Compound, System, Method, Remark, "log10 of the equilibrium fractional coverage by the intact molecule at 250 °C, ignoring reactions"
methylated amorphous SiO2 with 2.8 Si-CH3/nm² and 1.4 OH/nm² (model of SiOCH), "bis(2,4-dimethylpentadienyl)ruthenium adsorbed on a full inhibitor layer of acetic acid (bound by AcOH + OH* → C2H3O2* + H2O; 0.7 per nm²), supercell area 1.45 nm², p_gas = 10 Pa", transition-state theory on HSE06-D3(BJ)//r²SCAN+rVV10, not checked against measurements; one patch of a glass that a learned potential made; the slab may have a lower form; with estimated vibrations, -8.9
a-Si3N4 slab terminated by NH2 (4.3 nm⁻²) and NH (4.3 nm⁻²), "hydridodimethylaluminium adsorbed, supercell area 1.16 nm², p_gas = 10 Pa", transition-state theory on r²SCAN+rVV10, not checked against measurements; one patch of a glass that a learned potential made; the slab has a lower form, 0.0
Ru(0001) (clean surface), "tetrakis(dimethylamido)hafnium adsorbed on a full inhibitor layer of C6H6 (bound by C6H6 → C6H6*; 2.5 per nm²), less one molecule per cell,, supercell area 1.57 nm², p_gas = 10 Pa", transition-state theory on optB88-vdW//r²SCAN+rVV10, "not checked against measurements; the inhibitors move aside, over an unknown barrier; with estimated vibrations", -9.4
amorphous Al2O3 with 7.2 OH per nm², "tricarbonyl(cycloheptatriene)molybdenum adsorbed on a full inhibitor layer of acetylacetone (enol) (bound by Hacac + OH* → C5H7O2* + H2O; 3.6 per nm²), 1.11 nm² cell, gas at 10 Pa", transition-state theory on r²SCAN+rVV10, not checked against measurements; one patch of a glass that a learned potential made; the slab has a lower form; with estimated vibrations, -8.2
bare W(110), "ZrCl4 adsorbed, 1.13 nm² cell, gas at 10 Pa", transition-state theory on r²SCAN+rVV10, the adsorbed molecule has a nearly broken bond, 0.0